r²SCAN gives Hf5Ti2Sn2N6 in No. 187 a net spin moment of 0.00 μB per atom.